formula; space group; case; method; remark; result
L10 NiZn; P4/mmm; biaxially strained by +3% in the (001) plane, cell otherwise fixed; PET-MAD-S 1.6 (machine-learned potential); -; lowest optical phonon at the zone centre (negative if imaginary) 206.1 cm⁻¹
NiO (nickel oxide); P4_2/mmc; -; PBEsol; -; lowest optical phonon at the zone centre (negative if imaginary) 215.8 cm⁻¹
Ru3PtIrSi5; P4mm; -; MACE-MPA-0 (machine-learned potential); -; lowest optical phonon at the zone centre (negative if imaginary) -83.75 cm⁻¹
HfTaGe2 (hafnium tantalum germanide); P4/mmm; -; LDA; -; lowest optical phonon at the zone centre (negative if imaginary) 50.89 cm⁻¹
ordered Sn0.5Ge0.5O2; Cmmm; +0.75% shear deformation between [100] and [001]; MACE-MPA-0 (machine-learned potential); -; lowest optical phonon at the zone centre (negative if imaginary) 123.5 cm⁻¹
HfTa3C4 (hafnium tantalum carbide); Pm-3m; -; PET-OMat-S (machine-learned potential); -; lowest optical phonon at the zone centre (negative if imaginary) 146.3 cm⁻¹
In2PAs; P-4m2; at 2 GPa; GFN1-xTB (tight binding); -; lowest optical phonon at the zone centre (negative if imaginary) 13.06 cm⁻¹
HfGeO4; P-4m2; -; MACE-MPA-0+D3(BJ) (machine-learned potential); -; lowest optical phonon at the zone centre (negative if imaginary) -56.64 cm⁻¹
ordered In0.75Ga0.25Sb; P-43m; -; PBE; doubtful; lowest optical phonon at the zone centre (negative if imaginary) 34.29 cm⁻¹
PtLiSi (platinum lithium silicide); F-43m; +3% biaxial strain parallel to (001); AM05; -; lowest optical phonon at the zone centre (negative if imaginary) 246.9 cm⁻¹
In6SbAs2P3; P31m; -; r²SCAN; -; lowest optical phonon at the zone centre (negative if imaginary) 44.49 cm⁻¹
B6N5P; R3; -2.4% biaxial strain in the (0001) plane; PBEsol; -; "lowest optical phonon at the zone centre (negative if imaginary) 376.4 cm⁻¹; mean electronic relative permittivity 5.681; long-wavelength refractive index (mean over directions) 2.383; birefringence (extraordinary less ordinary index) 0.088"
BaF2; Fm-3m; on the lattice of SrF2; PBE; doubtful; lowest optical phonon at the zone centre (negative if imaginary) 276.9 cm⁻¹
Heusler TiFe2Sn; Fm-3m; -; r²SCAN; -; lowest optical phonon at the zone centre (negative if imaginary) 239.6 cm⁻¹
Ir-Pt-Co-Al compound IrPtCoAl3; P4mm; -; MACE-MPA-0 (machine-learned potential); doubtful: it relaxed to a cell whose proportions differ from the given one's by over 8%; lowest optical phonon at the zone centre (negative if imaginary) 66.51 cm⁻¹
ordered InP0.25As0.75; P-43m; +1.6% strain along [111], no Poisson relaxation; r²SCAN; -; lowest optical phonon at the zone centre (negative if imaginary) 57.34 cm⁻¹